| Compound | Symmetry | Case | Functional | Remark | Formation energy [eV] |
|---|---|---|---|---|---|
| W<sub>3</sub>TaS<sub>7</sub>Te | P3m1 | neutral S interstitial, vs. pure elements, 36 atoms/cell | optB88-vdW | doubtful: it includes the strain energy of another functional's geometry | -0.09 |